At the r2SCAN level, the (100) surface of HfWO4 [Cmmm] (10.2 Å film) shows a near-Fermi-level density of states (DOS, window half-width ≈ 0.2 eV) of 0.433 states/eV per atom.

According to HSE06@PBE, the (010) facet of Zn2SnO4 (zinc tin oxide) [Pbam, #55] (9.7 Å thick) has a computed E_g^dir of 3.268 eV.

At the PBEsol level, a neutral O vacancy (next to 2 Zr) in Pb2ZrTiO6 [Pm] (30-atom cell, from the pure elements) shows an energy of formation of 5.21 eV.

At the PBEsol level, In3BN4 [P-43m, #215] shows a ρ of 6.881 g/cm^3, a mean nearest-neighbour distance of 1.829 angstrom, an a-axis lattice constant of 4.630 angstrom, an average distance between B and its 4 nearest neighbours of 1.632 angstrom and an average distance between In and its 4 nearest neighbours of 2.158 angstrom.

At the PBEsol level, the (11-20) facet of CdMnS2 (cadmium manganese sulfide) [R3m, #160] (8.2 Å thick) (remark: not the ground state) shows an electron affinity of 4.35 eV.

According to AM05, the (111) surface of CoPd3 [Pm-3m] (6.7 Å film) has a computed VBM–CBM gap of 0.00 eV.

According to PET-OMat-S (machine-learned potential), the (11-20) facet of β-MoB2 (6.0 Å thick) has a surface energy of 2.97 J/m².

According to rVV10, a sheet of NiO8ICl [R3] (1 layer) has a largest local spin magnetic moment μ_spin of 1.523 μB.